Calculated properties

Q: What does r2SCAN+rVV10 give for In$_4$SbAs$_3$ (I$\bar{4}$2m)?
A: The formation energy is -0.31 eV/atom.

Task: estimate the DFT-PBE result for Cs$_4$PbMnS$_4$ (I222).
Answer: formation energy -0.91 eV/atom

Q: What does r2SCANh give for ZnBe$_2$N$_2$ (Cm)?
A: The formation energy is -0.79 eV/atom.

Q: What does DFT-r2SCAN give for Hf$_2$RhIn$_8$ (P4/mmm)?
A: The formation energy is -0.23 eV/atom.

Task: estimate the DFT-PBE result for TaCrCo$_2$As$_2$ (I$\bar{4}$2d).
Answer: formation energy -0.24 eV/atom

Q: What does r2SCAN+rVV10 give for MgZnS$_2$ (R$\bar{3}$m)?
A: The formation energy is -1.18 eV/atom.

Q: What does r2SCAN+rVV10 give for NaNb$_2$Se$_4$ (Pnnm)?
A: The formation energy is -1.15 eV/atom.

Task: estimate the r2SCAN+U result for CoTa$_2$O$_6$ (Fddd).
Answer: formation energy -2.78 eV/atom